With r2SCAN, we obtain for Sn₃GaNb₁₂ [Pmmm, orthorhombic] an interband ε2 (0.5 eV) of 90, an interband ε2 (0.75 eV) of 55, an interband ε2 (1 eV) of 32, an interband ε2 (1.25 eV) of 36, an interband ε2 (1.5 eV) of 33 and an interband ε2 (2 eV) of 26.
With r2SCAN, we obtain for InMgNa₂ [F4̄3m, cubic] an interband ε2 (3 eV) of 7.6 and an interband ε2 (5 eV) of 1.3.
Calculations on Au₄MnHf [P4/mmm, tetragonal] with r2SCAN yield an interband ε2 (3 eV) of 13 and an interband ε2 (5 eV) of 11.
With r2SCAN, we obtain for IrRuTaSc [F4̄3m, cubic] an interband ε2 (0.5 eV) of 81, an interband ε2 (0.75 eV) of 28, an interband ε2 (1 eV) of 18, an interband ε2 (1.25 eV) of 17, an interband ε2 (1.5 eV) of 16 and an interband ε2 (2 eV) of 17.